{"compound": "a-InGaZnO4 obtained at a quenching rate of 270 K ps⁻¹", "system": "O atom (bonded to 1 Ga and 3 Zn at 1.95 to 2.15 Å), quenched sample no. 5, free of defects", "method": "LAK on r2SCAN geometries", "remark": "such values missed their lab check; a learned potential made the glass", "¹⁷O quadrupole coupling constant (C_Q) [MHz]": -3.23}